Ru substituting for Al at the coincidence interface of Al3Sc(111) with Ru(0001), substituted for Al at a distance of 1.1 Å from the interface, solute areal density 1/(0.87 nm²), lattice-matched with 3:13 surface cells at a relative rotation of 16.1°, Ru lattice strained 2.7% and 2.7%; r2SCAN (remark: not checked against measurements; an idealized interface, with no sites tried inside the Ru); segregation energy from a substitutional site in bulk Al3Sc (negative if bound) 0.49 eV
Co substituting for Sc at the Σ11 (113)[1-10] symmetric tilt grain boundary in L12 Al3Sc, one solute atom per 1.11 nm²; r2SCAN (remark: not checked against measurements); segregation energy from a substitutional site in bulk Al3Sc (negative if bound) (most stable site) -1.11 eV
Sc-site Mn at the commensurate Al3Sc(111)/TaN(0001) heterointerface, with TaN in the WC structure type and Ta-terminated, substitutional on Sc (1.4 Å from the interface plane, one solute per 0.87 nm²), 1:4 commensurate cells, misorientation 0°, TaN strains -1.6% and -1.6%; r2SCAN (remark: not checked against measurements; an idealized interface, with no sites tried inside the TaN); segregation energy from a substitutional site in bulk Al3Sc (negative if bound) -0.62 eV